Relaxed structures from a DFT study of the Te vacancy at the Cd core of the 30° Shockley partial in CdTe (F-43m)

They can include metastable forms and reference structures, such as a clean host or a free molecule. Learned potentials proposed many of the starting structures, and made any amorphous part.

The defect in the dipole's cell (Cd288Te287), relaxed in r2SCAN:
575
Lattice="24.8616 -22.7179 1.0841 23.4425 22.7179 -1.3517 0 0 18.5481" pbc="T T T"
Cd 33.17 11.882 -0.677
Cd 30.522 8.069 -0.577
Te 30.516 10.889 -0.56
Cd 17.083 11.752 -0.554
Te 27.878 7.082 -0.471
Cd 22.481 7.996 -0.457
Te 22.475 10.84 -0.487
Cd 25.147 11.8 -0.493
Te 17.12 14.611 -0.546
Te 25.172 14.638 -0.457
Cd 19.809 15.545 -0.459
Cd 27.847 15.612 -0.504
Cd 27.95 4.249 -0.383
Te 19.883 18.394 -0.361
Te 27.897 18.444 -0.412
Cd 22.571 19.368 -0.355
Cd 33.595 0.331 -0.158
Cd 25.515 0.462 -0.153
Te 30.897 -0.492 -0.134
Cd 17.447 0.373 -0.06
Te 20.359 -4.253 0.125
Cd 23.019 -3.314 0.056
Cd 31.108 -3.333 0.1
Te 36.639 -4.162 0.189
Te 17.77 -8.035 0.343
Cd 36.601 -7.039 0.316
Cd 15.047 -3.248 0.346
Cd 37.289 0.664 0.481
Cd 12.419 -7.074 0.614
Cd 39.385 -3.412 0.641
Te 9.738 -8.028 0.732
Te 12.401 -4.281 0.692
Cd 7.134 -3.28 0.851
Te 47.605 -0.503 0.874
Cd 44.953 0.447 0.941
Te 7.236 -0.449 0.968
Te 39.779 -0.618 1.113
Cd 4.602 0.501 1.095
Cd 40.511 4.492 1.208
Te 4.869 3.334 1.332
Cd 7.592 4.256 1.339
Te 7.652 7.109 1.441
Te 39.896 7.173 1.39
Te 13.113 3.176 1.614
Cd 10.37 7.982 1.551
Cd 34.458 8.151 1.6
Te 34.529 10.949 1.635
Cd 13.064 11.794 1.635
Te 15.757 7.033 1.73
Cd 15.771 4.166 1.778
Cd 31.936 4.316 1.778
Te 31.857 7.123 1.764
Cd 18.435 7.969 1.816
Cd 26.517 8.031 1.845
Te 18.44 10.826 1.774
Te 26.498 10.864 1.825
Cd 21.119 11.769 1.83
Cd 29.163 11.834 1.764
Te 29.179 14.661 1.807
Te 21.259 3.295 1.927
Te 29.319 3.291 1.934
Te 23.853 7.075 1.868
Te 21.154 14.616 1.859
Cd 23.833 15.579 1.866
Cd 26.58 19.4 1.915
Cd 13.59 0.306 1.982
Cd 23.92 4.235 1.953
Te 23.896 18.42 1.956
Cd 29.511 0.457 2.144
Te 26.865 -0.494 2.177
Te 35.11 -0.343 2.189
Cd 21.505 0.468 2.164
Te 18.869 -0.491 2.253
Cd 24.379 -18.453 2.448
Te 24.384 -4.261 2.379
Te 32.546 -4.219 2.421
Cd 19.01 -3.312 2.45
Cd 27.055 -3.33 2.365
Cd 35.218 -3.2 2.448
Te 21.684 -19.429 2.515
Te 24.469 -15.615 2.529
Cd 27.16 -14.655 2.501
Te 27.184 -11.811 2.522
Cd 29.873 -10.869 2.536
Te 21.785 -8.035 2.541
Te 29.874 -8.018 2.489
Cd 24.459 -7.094 2.481
Cd 32.564 -7.083 2.539
Cd 19.177 -14.611 2.615
Te 35.243 -11.867 2.618
Cd 21.831 -10.861 2.566
Te 37.941 -8.051 2.644
Te 16.372 -4.29 2.629
Te 19.145 -11.804 2.664
Cd 16.424 -7.096 2.671
Cd 13.772 -10.848 2.843
Te 13.756 -8.045 2.915
Cd 40.651 -7.203 2.876
Te 40.718 -4.349 2.976
Cd 43.412 -3.392 3.049
Cd 11.123 -3.277 3.037
Cd 8.405 -7.07 3.057
Te 8.439 -4.255 3.152
Te 11.187 -0.475 3.33
Te 43.693 -0.545 3.294
Cd 8.578 0.537 3.268
Te 3.275 -0.477 3.408
Cd 41.076 0.422 3.379
Cd 0.627 0.474 3.47
Te 41.121 3.277 3.622
Te 8.946 3.345 3.664
Cd 38.629 8.109 3.784
Cd 11.717 4.178 3.863
Te 11.697 7.045 3.893
Te 35.897 7.266 3.902
Cd 14.394 7.953 4.045
Te 14.402 10.827 3.969
Cd 33.165 11.885 3.962
Te 17.205 3.277 4.14
Te 19.81 7.064 4.149
Cd 30.514 8.066 4.11
Te 30.513 10.887 4.078
Cd 17.092 11.741 4.098
Cd 25.148 11.803 4.147
Te 17.133 14.597 4.117
Cd 27.846 15.615 4.133
Te 33.149 3.253 4.165
Cd 19.872 4.218 4.235
Cd 27.946 4.253 4.237
Te 27.87 7.084 4.168
Cd 22.484 8.002 4.183
Te 22.475 10.845 4.152
Te 25.171 14.64 4.181
Cd 19.819 15.542 4.185
Te 27.898 18.446 4.222
Te 25.296 3.293 4.279
Te 19.889 18.391 4.282
Cd 22.58 19.359 4.289
Cd 33.506 0.406 4.403
Te 14.901 -0.509 4.493
Te 22.864 -0.488 4.493
Te 30.863 -0.516 4.476
Cd 25.511 0.464 4.482
Cd 35.472 4.635 4.498
Cd 17.52 0.468 4.574
Cd 28.402 -18.443 4.736
Te 28.428 -4.267 4.693
Cd 31.113 -3.359 4.715
Cd 23.025 -3.317 4.692
Te 25.701 -19.406 4.757
Te 28.487 -15.599 4.816
Cd 23.145 -14.661 4.849
Cd 31.19 -14.668 4.846
Cd 25.835 -10.878 4.838
Te 25.811 -8.039 4.801
Cd 28.492 -7.111 4.797
Te 20.369 -4.267 4.767
Te 36.621 -4.191 4.809
Cd 20.403 -18.468 4.858
Te 20.454 -15.631 4.925
Te 23.151 -11.827 4.882
Te 31.214 -11.814 4.857
Cd 33.916 -10.907 4.935
Te 33.92 -8.037 4.867
Cd 20.437 -7.09 4.863
Cd 36.603 -7.075 4.943
Cd 15.028 -3.283 4.946
Cd 17.807 -10.862 4.995
Te 17.771 -8.05 4.984
Te 15.122 -11.805 5.146
Cd 12.419 -7.084 5.251
Te 12.396 -4.283 5.35
Cd 39.331 -3.423 5.272
Te 9.735 -8.024 5.367
Cd 7.136 -3.282 5.481
Te 47.628 -0.514 5.531
Te 7.251 -0.45 5.594
Cd 44.992 0.449 5.627
Te 39.634 -0.542 5.66
Cd 4.613 0.502 5.733
Cd 12.496 0.303 5.828
Te 4.877 3.335 5.964
Cd 7.607 4.251 5.995
Cd 39.971 4.408 5.972
Cd 37.213 0.671 6.112
Te 7.657 7.105 6.084
Te 39.946 7.191 6.079
Te 13.032 3.168 6.181
Te 37.28 3.452 6.232
Cd 10.38 7.965 6.232
Cd 34.514 8.175 6.266
Te 34.527 10.968 6.274
Cd 13.062 11.798 6.274
Cd 15.742 4.073 6.437
Te 15.735 6.969 6.372
Te 31.896 7.105 6.404
Te 18.434 10.802 6.423
Cd 29.163 11.835 6.404
Te 29.177 14.66 6.443
Cd 31.851 4.279 6.505
Te 23.853 7.073 6.506
Cd 18.406 7.94 6.463
Cd 26.514 8.028 6.489
Te 26.5 10.861 6.462
Cd 21.113 11.755 6.473
Te 21.155 14.605 6.503
Cd 23.835 15.571 6.509
Te 21.265 3.293 6.568
Te 29.246 3.278 6.59
Cd 23.926 4.235 6.589
Te 23.902 18.413 6.601
Cd 26.586 19.394 6.556
Te 26.861 -0.5 6.809
Te 34.842 -0.527 6.787
Cd 21.509 0.464 6.796
Cd 29.51 0.451 6.783
Te 18.875 -0.486 6.884
Te 24.384 -4.262 7.017
Cd 27.055 -3.334 7.003
Cd 24.394 -18.448 7.082
Cd 27.155 -14.658 7.135
Te 29.853 -8.036 7.125
Cd 24.461 -7.094 7.118
Te 32.497 -4.266 7.063
Cd 35.2 -3.398 7.11
Cd 18.993 -3.311 7.069
Te 21.704 -19.429 7.159
Te 24.464 -15.612 7.163
Te 27.175 -11.816 7.157
Cd 21.832 -10.855 7.206
Cd 29.865 -10.884 7.171
Te 21.786 -8.031 7.182
Cd 32.543 -7.127 7.175
Cd 19.209 -14.613 7.265
Te 35.245 -11.877 7.264
Te 19.15 -11.802 7.306
Te 37.941 -8.046 7.283
Cd 16.424 -7.081 7.3
Te 16.357 -4.279 7.258
Cd 13.778 -10.848 7.483
Cd 40.643 -7.168 7.507
Te 13.759 -8.043 7.55
Te 40.701 -4.303 7.6
Cd 8.401 -7.07 7.696
Cd 43.414 -3.385 7.683
Cd 11.085 -3.217 7.667
Te 8.426 -4.258 7.789
Te 43.601 -0.532 7.908
Cd 8.65 0.431 7.906
Te 3.287 -0.481 8.046
Cd 40.982 0.479 7.996
Cd 0.642 0.474 8.125
Te 11.238 -0.487 8.157
Te 8.929 3.284 8.31
Te 41.18 3.305 8.256
Cd 38.569 8.124 8.406
Cd 11.702 4.037 8.52
Te 11.706 6.953 8.545
Te 35.891 7.192 8.54
Cd 35.85 4.387 8.558
Te 14.398 10.819 8.601
Cd 33.162 11.892 8.605
Cd 14.376 7.943 8.667
Cd 30.529 8.062 8.727
Te 30.514 10.885 8.714
Cd 17.081 11.757 8.729
Te 17.118 14.619 8.749
Te 17.198 3.227 8.787
Te 33.267 3.322 8.793
Te 19.812 7.047 8.784
Te 27.878 7.087 8.806
Cd 22.484 7.991 8.825
Te 22.479 10.835 8.79
Cd 25.152 11.794 8.788
Te 25.177 14.632 8.82
Cd 19.81 15.549 8.817
Cd 27.852 15.608 8.775
Te 25.276 3.288 8.927
Cd 19.851 4.197 8.868
Cd 27.916 4.258 8.908
Te 19.879 18.399 8.918
Te 27.903 18.439 8.863
Cd 22.573 19.366 8.922
Te 14.865 -0.559 8.963
Te 22.852 -0.49 9.131
Te 30.857 -0.515 9.114
Cd 25.499 0.459 9.111
Cd 33.465 0.511 9.086
Cd 17.448 0.373 9.216
Te 28.425 -4.267 9.333
Cd 23.015 -3.319 9.328
Te 25.707 -19.406 9.394
Cd 28.407 -18.445 9.369
Te 28.484 -15.6 9.45
Te 25.811 -8.037 9.44
Cd 28.492 -7.111 9.439
Te 20.355 -4.257 9.398
Cd 31.107 -3.357 9.371
Cd 20.428 -18.446 9.492
Cd 23.16 -14.653 9.494
Cd 31.183 -14.666 9.479
Te 23.157 -11.821 9.52
Te 31.212 -11.814 9.494
Cd 25.839 -10.875 9.478
Te 33.916 -8.035 9.508
Cd 20.431 -7.079 9.501
Te 36.625 -4.209 9.478
Te 20.476 -15.617 9.578
Cd 17.805 -10.855 9.632
Cd 33.911 -10.899 9.567
Te 17.767 -8.041 9.617
Cd 36.605 -7.093 9.594
Cd 15.047 -3.247 9.62
Te 15.121 -11.788 9.791
Cd 12.42 -7.074 9.886
Cd 39.337 -3.392 9.922
Te 9.736 -8.02 10.004
Te 12.402 -4.281 9.964
Cd 7.139 -3.28 10.128
Te 47.583 -0.505 10.156
Te 7.246 -0.45 10.243
Cd 44.931 0.451 10.242
Te 39.613 -0.522 10.307
Cd 4.614 0.502 10.373
Te 4.874 3.335 10.601
Cd 7.597 4.257 10.611
Cd 39.964 4.359 10.602
Te 7.653 7.109 10.714
Te 39.929 7.165 10.683
Te 37.26 3.482 10.823
Cd 10.371 7.982 10.825
Cd 37.221 0.717 10.872
Te 13.114 3.178 10.888
Cd 34.52 8.148 10.864
Te 34.53 10.952 10.899
Cd 13.069 11.788 10.912
Te 15.756 7.035 11.005
Te 31.892 7.117 11.036
Te 18.441 10.825 11.05
Cd 29.173 11.826 11.047
Cd 15.773 4.168 11.053
Cd 31.907 4.295 11.114
Te 23.862 7.072 11.148
Cd 18.435 7.969 11.092
Cd 26.528 8.025 11.133
Te 26.505 10.859 11.105
Cd 21.121 11.768 11.104
Te 21.158 14.615 11.131
Te 29.184 14.654 11.085
Cd 23.838 15.575 11.14
Te 21.262 3.294 11.208
Te 29.288 3.288 11.213
Cd 23.925 4.232 11.246
Te 23.903 18.416 11.228
Cd 26.586 19.398 11.188
Cd 13.594 0.308 11.26
Te 26.841 -0.502 11.441
Te 34.831 -0.521 11.399
Cd 21.51 0.467 11.443
Cd 29.48 0.457 11.407
Te 18.873 -0.489 11.529
Cd 27.05 -3.334 11.641
Cd 24.401 -18.45 11.723
Te 24.379 -4.263 11.651
Te 32.492 -4.267 11.709
Cd 19.011 -3.311 11.724
Te 21.715 -19.431 11.795
Te 24.477 -15.613 11.804
Cd 27.166 -14.659 11.776
Te 27.179 -11.816 11.796
Cd 21.828 -10.857 11.842
Cd 29.868 -10.885 11.812
Te 21.784 -8.032 11.814
Te 29.853 -8.037 11.765
Cd 24.457 -7.095 11.755
Cd 32.544 -7.128 11.823
Cd 35.189 -3.386 11.771
Cd 19.175 -14.618 11.9
Te 35.244 -11.867 11.892
Te 19.149 -11.803 11.94
Te 37.945 -8.057 11.928
Cd 16.426 -7.094 11.945
Te 16.374 -4.288 11.903
Cd 13.771 -10.841 12.122
Cd 40.636 -7.144 12.149
Te 13.757 -8.036 12.188
Cd 8.409 -7.071 12.336
Te 40.68 -4.279 12.258
Cd 43.396 -3.378 12.319
Cd 11.126 -3.278 12.311
Te 8.442 -4.256 12.428
Te 43.566 -0.525 12.541
Cd 8.584 0.538 12.545
Te 11.191 -0.476 12.605
Te 3.28 -0.479 12.679
Cd 0.634 0.474 12.737
Cd 40.933 0.466 12.718
Te 8.947 3.347 12.939
Te 41.187 3.305 12.904
Cd 38.575 8.12 12.997
Cd 11.717 4.179 13.137
Cd 35.803 4.447 13.064
Te 11.697 7.047 13.168
Te 35.882 7.242 13.175
Te 14.402 10.83 13.249
Cd 33.175 11.875 13.233
Cd 14.394 7.956 13.32
Te 17.206 3.278 13.415
Te 33.257 3.328 13.429
Te 19.813 7.064 13.423
Te 27.895 7.081 13.45
Cd 30.553 8.046 13.376
Te 22.478 10.845 13.426
Te 30.524 10.873 13.358
Cd 17.088 11.757 13.364
Cd 25.151 11.803 13.422
Te 17.127 14.615 13.372
Cd 27.849 15.614 13.407
Cd 19.874 4.217 13.513
Cd 27.97 4.248 13.545
Cd 22.487 8.002 13.459
Te 25.174 14.64 13.456
Cd 19.817 15.548 13.45
Te 19.888 18.396 13.538
Te 27.9 18.445 13.497
Te 25.314 3.294 13.568
Cd 22.579 19.362 13.553
Te 30.821 -0.514 13.731
Cd 33.434 0.509 13.679
Te 14.904 -0.506 13.771
Te 22.874 -0.484 13.771
Cd 25.524 0.464 13.766
Cd 17.524 0.469 13.85
Te 25.719 -19.408 14.031
Cd 28.416 -18.442 14.01
Te 20.372 -4.262 14.042
Te 28.42 -4.267 13.97
Cd 23.028 -3.313 13.968
Cd 31.102 -3.347 14.017
Cd 20.423 -18.445 14.117
Te 28.491 -15.599 14.093
Cd 23.16 -14.651 14.124
Cd 31.193 -14.671 14.122
Te 31.215 -11.818 14.133
Cd 25.839 -10.874 14.114
Te 25.808 -8.036 14.076
Te 33.92 -8.046 14.148
Cd 20.44 -7.084 14.138
Cd 28.488 -7.109 14.077
Te 36.636 -4.209 14.11
Te 20.478 -15.614 14.202
Te 23.157 -11.818 14.156
Cd 33.918 -10.913 14.212
Cd 36.604 -7.083 14.23
Cd 15.03 -3.281 14.22
Cd 17.808 -10.857 14.265
Te 17.776 -8.044 14.258
Te 15.126 -11.788 14.423
Cd 12.42 -7.082 14.525
Te 9.74 -8.031 14.643
Te 12.398 -4.28 14.626
Cd 39.324 -3.259 14.567
Cd 7.139 -3.283 14.757
Te 47.61 -0.511 14.779
Cd 44.964 0.446 14.831
Te 7.253 -0.451 14.868
Te 39.403 -0.418 14.951
Cd 4.617 0.503 15.005
Cd 12.497 0.302 15.104
Te 4.88 3.335 15.244
Cd 39.945 4.404 15.214
Te 37.253 3.526 15.298
Cd 7.608 4.252 15.272
Te 39.957 7.197 15.291
Te 7.659 7.106 15.361
Te 13.03 3.168 15.456
Cd 10.381 7.966 15.508
Cd 34.538 8.155 15.524
Te 34.536 10.955 15.547
Te 15.734 6.969 15.646
Cd 13.062 11.805 15.554
Cd 15.74 4.073 15.711
Te 31.921 7.087 15.691
Cd 18.404 7.944 15.731
Te 18.433 10.805 15.685
Te 26.503 10.861 15.737
Cd 21.11 11.76 15.742
Cd 29.168 11.834 15.672
Te 29.178 14.659 15.718
Te 21.271 3.295 15.845
Cd 31.966 4.251 15.807
Te 23.858 7.074 15.78
Cd 26.521 8.028 15.757
Te 21.152 14.61 15.77
Cd 23.831 15.576 15.778
Cd 26.582 19.397 15.826
Te 29.33 3.284 15.871
Cd 23.933 4.236 15.869
Te 23.897 18.417 15.869
Te 34.766 -0.527 15.955
Te 26.881 -0.489 16.095
Cd 29.541 0.45 16.075
Cd 21.517 0.466 16.074
Te 18.882 -0.482 16.16
Te 24.388 -4.255 16.294
Te 32.488 -4.274 16.345
Cd 18.996 -3.308 16.344
Cd 27.058 -3.324 16.281
Te 21.734 -19.436 16.409
Cd 24.414 -18.446 16.354
Te 24.469 -15.61 16.441
Cd 27.158 -14.657 16.412
Te 27.176 -11.816 16.433
Cd 29.865 -10.886 16.446
Te 29.849 -8.04 16.4
Cd 24.465 -7.088 16.395
Cd 35.176 -3.336 16.369
Cd 37.185 0.914 16.359
Cd 19.212 -14.605 16.531
Te 35.246 -11.876 16.543
Cd 21.838 -10.849 16.48
Te 21.791 -8.025 16.457
Cd 32.537 -7.126 16.452
Te 16.36 -4.276 16.533
Te 19.158 -11.794 16.577
Te 37.942 -8.042 16.57
Cd 16.427 -7.077 16.572
Cd 13.779 -10.84 16.749
Te 13.761 -8.036 16.827
Cd 40.642 -7.15 16.764
Te 40.711 -4.292 16.838
Cd 43.425 -3.383 16.948
Cd 11.085 -3.218 16.942
Cd 8.405 -7.075 16.97
Te 8.427 -4.262 17.065
Te 43.655 -0.539 17.147
Cd 40.963 0.247 17.245
Cd 8.647 0.431 17.182
Te 3.279 -0.479 17.311
Cd 35.65 4.567 17.284
Te 11.236 -0.488 17.433
Cd 0.631 0.475 17.373
Te 41.193 3.18 17.437
Te 8.928 3.283 17.587
Cd 38.617 8.139 17.584
Cd 11.7 4.037 17.795
Te 11.706 6.952 17.82
Te 35.92 7.248 17.862
Cd 14.376 7.943 17.942
Te 14.398 10.817 17.877
Te 17.195 3.227 18.059
Te 33.374 3.235 18.113
Cd 19.847 4.201 18.138
Te 19.809 7.051 18.053
Te 14.864 -0.56 18.235
Te 25.301 3.293 18.199
Te 22.865 -0.484 18.41
Cd 28.405 -18.444 18.647
Te 28.43 -4.262 18.609
Te 25.705 -19.406 18.676
Cd 20.421 -18.48 18.717
Te 28.485 -15.599 18.728
Te 25.814 -8.037 18.715
Cd 28.495 -7.106 18.715
Te 20.461 -15.641 18.846
Cd 23.147 -14.664 18.767
Cd 31.184 -14.661 18.756
Te 23.155 -11.828 18.794
Te 31.215 -11.809 18.769
Cd 25.837 -10.876 18.753
Cd 33.914 -10.888 18.843
Te 33.924 -8.024 18.78
Cd 20.435 -7.075 18.775
Cd 17.813 -10.846 18.897
Te 15.128 -11.78 19.062
